First-principles data

Task: estimate the r2SCAN meta-GGA result for Mo replacing Al (Mo_Al) in zinc-blende AlP (space group F-43m, cubic).
Answer: nearest-neighbour distance d_NN of Mo (neighbour: P), charge +1 2.39 Å and Δr(Mo) from the lattice site, q = +1 0.06 Å